Task: estimate the GGA-PBE result for a free-standing 2D crystal of GaBi2SbTe6 (in the Bi2InSbTe6 lattice).
Answer: electron affinity 4.51 eV

Q: What does GGA-PBEsol give for a free-standing 2D crystal of tin telluride (SnTe)?
A: The electron affinity is 3.44 eV.

Q: What does r²SCAN give for a free-standing 2D crystal of ordered SnS0.5Se1.5 (remark: doubtful)?
A: The electron affinity is 5.17 eV.

Task: estimate the GGA-PBEsol result for a free-standing 2D crystal of ordered W0.5Mo0.5STe (in-plane strain: +2.4%, biaxial).
Answer: electron affinity 4.06 eV

Task: estimate the GGA-PBE result for a free-standing 2D crystal of WSeTe (in-plane strain: +1%, biaxial) (remark: doubtful).
Answer: electron affinity 3.35 eV

Q: What does PBEsol+D3(BJ) give for a sheet of Ga2NCl?
A: The electron affinity is 3.46 eV.

Q: What does GGA-PBE give for a free-standing 2D crystal of ordered PtS0.5Se1.5 (in-plane strain: +1%, biaxial) (remark: doubtful)?
A: The electron affinity is 4.26 eV.

Task: estimate the TPSS result for a free-standing 2D crystal of BiSb3Se2Te4 (+1% uniaxial strain along the shortest lattice vector).
Answer: electron affinity 4.41 eV